DFT results

When O bound to the N vacancy in divanadium nitride (V2N) (P-31m) (the lowest of the inequivalent N sites, O next to 6 V) is calculated with r2SCAN meta-GGA, the shortest O-V distance is 2.00 Å and the distance of O from the nearest ideal N site (a vacated one) is 0.00 Å.